Calculations on SnGe2Se2Te (space group P3m1) with r2SCAN (remark: doubtful: it includes the strain energy of another functional's geometry) yield a ΔHf of -0.19 eV/atom.

With PBE0@PBE, we obtain for a (112̄0) slab of ordered Mg₀.₅Zn₀.₅S₀.₇₅Se₀.₂₅ (space group P3m1, #156) (5.9 Å thick film) an electron affinity of 2.62 eV.

Calculations on a neutral Al-site vacancy (V_{Al}) in YScAl₂N₄ (space group R3̄m, #166) (supercell of 32 atoms) with PBEsol (remark: doubtful: the moment doesn't fit the electron count, so bands are partly filled on this k-mesh) yield a calculated largest energy gap near the Fermi level of 0.760 eV and a calculated ε(lowest unoccupied) − ε(highest occupied) of 0.000 eV.

Calculations on a neutral Cl-site vacancy (V_{Cl}) in novgorodovaite (CaCH₂O₃Cl) (32-atom host supercell, chemical potentials taken from the elemental phases) with PBEsol yield a defect formation energy of 3.62 eV.

With PBE, we obtain for a (100) slab of Ba₄In₂S₅Te₂ (space group P4/mbm, #127) (12.7 Å thick film) a mean nearest-neighbor separation of 2.760 Å, a distance between the top and bottom atomic planes of the slab of 11.58 Å and a minimum distance between any two atoms of 2.437 Å.

Calculations on a (010) slab of MgBe₃O₄ (space group Cm, #8) (4.3 Å thick film) with PBEsol+D3(BJ) yield an electron affinity of 2.05 eV.

With PBEsol, we obtain for a (100) slab of Zr₃Ga₂ (space group P4/mbm, #127) (14.5 Å thick film) a mean nearest-neighbor separation of 2.706 Å, a distance between the top and bottom atomic planes of the slab of 13.14 Å and a minimum distance between any two atoms of 2.560 Å.

Calculations on a neutral B vacancy in AlBN2 (space group Pm) (32-atom cell) with PBEsol yield a net spin magnetic moment per cell of 0.981 μB and a highest spin magnetic moment among all atomic sites of 0.212 μB.